Calculated properties

## ZnCaC<sub>2</sub>O<sub>6</sub> [No. 148], substitutional Al on the C site, 1 in every 8 substituted
PW91 results
net spin magnetisation per cell: 1 μ_B
largest on-site spin moment: 0.147 μ_B

## tolbachite (CuCl<sub>2</sub>) [No. 12], nanosheet, 3L
PBE+D4 results
net magnetic moment μ: 0.33 μB per atom